The K_C defect in 3C-SiC (q = +3) was studied in HSE (remark: from a small supercell, whose images affect the defect strongly), where its distance from K to Si (the 4 nearest Si) equals 2.59 Å and its stretching force constant between K and Si (the 4 nearest Si) equals 5.6 eV/Å². The K_i defect in diamond cubic Si (q = +1) was studied in GGA-PBEsol, where its distance from K to Si (the 4 nearest Si) equals 2.57 Å, its stretching force constant between K and Si (the 4 nearest Si) equals 6.2 eV/Å², its distance from K to Si (the 5th to 10th nearest Si) equals 2.82 Å and its stretching force constant between K and Si (the 5th to 10th nearest Si) equals 3.3 eV/Å².